Calculated properties

compound  system  functional  remark  defect transition level (+3/+2) above EV of GaN [eV]  defect transition level (+2/0) above EV of GaN [eV]
vacancy on the Ga site near the interface of SiO₂ and GaN (11̄00)  6.2 Å inside the GaN layer from interface no. 2, 4-fold N coordination  r2SCAN  one site in one model; the defect moves or rebonds away from this site; the same calculation in HSE06 missed its lab check  0.05  0.08